Simulation summary

Li5RuO4 (C2/m, No. 12) was studied in r²SCAN, where its theoretical band gap equals 1.25 eV.
MgCdZn2Se2S2 (Cm) was studied in GGA-PBEsol, where its hole mass (harmonic mean over directions) equals 0.428 m_e, its shear modulus (Hill average) equals 21.19 GPa, its Young's modulus (Hill average) equals 56.91 GPa, its Poisson's ratio (Hill average) equals 0.343 and its longitudinal speed of sound in a polycrystal equals 4.476 km/s.
Within r²SCAN, Be2SnGeSb4 (I-4, No. 82) is found to have a formation energy of 0.00 eV per atom.
Within WC, SrMgAg4Sn2 (R-3m) (remark: doubtful: it includes the strain energy of another functional's geometry) is found to have a formation energy of -0.25 eV per atom.
RbK2Cu3Sb2 (R-3m) was studied in HSE, where its elastic constant C33 equals 36.36 GPa, its elastic constant C44 equals 14.51 GPa, its Poisson's ratio (Hill average) equals 0.277, its longitudinal speed of sound in a polycrystal equals 2.857 km/s, its transverse speed of sound in a polycrystal equals 1.586 km/s and its elastic Debye temperature equals 169.4 K.
Mg2Co2Ge (P4/mbm, No. 127) was studied in r²SCAN (remark: doubtful), where its bulk modulus equals 108 GPa.
Within SevenNet-l3i5 (machine-learned potential), Sb6TeO12 (R-3, No. 148) is found to have a formation energy of -1.24 eV per atom.
Within r²SCAN, BeAg2GeSe4 (Fmm2, No. 42) is found to have a volume of 23.0 Å³ per atom.
Ca2HfTiO6 (P4/mbm) was studied in MACE-MPA-0+D3(BJ) (machine-learned potential), where its volume equals 12.1 Å³ per atom.
Within GGA-PBEsol, Zn3In2Se6 (R3, No. 146) (remark: without LO-TO splitting) is found to have a highest zone-center phonon frequency of 235 cm⁻¹.
Within GGA-PBEsol, CaCoIn2 (Cmcm) (on the lattice of CaIrIn2) is found to have a density of states within about 0.2 eV of the Fermi level of 0.798 states/eV per atom.
Ca3Au2Zn2Sb4 (P-3m1) (-1.2% biaxial strain in the (0001) plane) was studied in r²SCAN, where its volume equals 25.4 Å³ per atom.
Mn2GeCl6 (C2/m, No. 12) was studied in r²SCAN+rVV10 (remark: doubtful), where its mean electron effective mass equals 1.66 electron masses.
Within HSEsol, CsRb2TcO4 (I-4, No. 82) is found to have a volume of 21.8 Å³ per atom.
Within PET-OMat-S (machine-learned potential), CdCN2 (cadmium cyanamide) (P63/mmc, No. 194) is found to have an elastic constant C44 of 16.30 GPa, a Poisson's ratio (Hill average) of 0.361, a longitudinal speed of sound in a polycrystal of 5.140 km/s, a transverse speed of sound in a polycrystal of 2.396 km/s and an elastic Debye temperature of 335.5 K.
Within v2-sregTM, CaPt2GaPb (P4/nmm, No. 129) (-1.6% isotropic strain within the (001) plane) is found to have a density of states within about 0.2 eV of the Fermi level of 0.474 states/eV per atom.
InAl2P2As (P3m1) (on the lattice of GaAl2P2As) was studied in r²SCAN, where its mean electron effective mass equals 0.38 electron masses.
Mg3Cu4Al (I4/mmm) was studied in SG4, where its volume equals 14.5 Å³ per atom.
Within HSE, BaAgPS4 (I-4, No. 82) is found to have a theoretical band gap of 3.63 eV.
WPd4 (I4/m, No. 87) (cell parameters taken from WNi4) was studied in HISS, where its theoretical band gap equals 0.00 eV.
Within r²SCAN, MgCd2Sn2Se5 (R-3m) (R-3m order with 40% unlike pairs) is found to have an energy relative to the R3m order with 20% unlike pairs of 0.218 meV/atom.
Mg2In3 (R-3m, No. 166) was studied in GAM, where its density of states within about 0.2 eV of the Fermi level equals 0.381 states/eV per atom.
Within GGA-PBEsol, GaB2P3 (Imm2, No. 44) is found to have a mean electron effective mass of 0.32 electron masses.
TiMoS2Te2 (P-6m2) (+2.25% biaxial strain in the (0001) plane, other dimensions held) was studied in rev-vdW-DF2, where its mean distance to the nearest neighbour equals 2.613 Å, its shortest distance from Ti to its first shell of neighbours equals 2.497 Å and its longest distance from Ti to its first shell of neighbours equals 2.497 Å.